First-principles data

ZrWSi4 (space group F222) | PET-MAD-S 1.6 (machine-learned potential) | energy of formation -0.31 eV/atom
ZnCr2Mn2O8 (space group Cmce) | PBE+U | lattice constant a 6.211 Å | lattice constant b 11.80 Å | lattice constant c 8.194 Å